Calculated properties

Task: estimate the PBEsol result for YPt2Zn3 (space group Imm2).
Answer: density of states within about 0.2 eV of the Fermi level 0.367 states/eV per atom, shear modulus (Hill average) 53.61 GPa, Young's modulus (Hill average) 142.8 GPa, Drude plasma energy (mean over directions) 3.937 eV, resistivity times mean free path, ρλ (mean over directions) 17.79 10⁻¹⁶ Ω m² and Poisson's ratio (Hill average) 0.332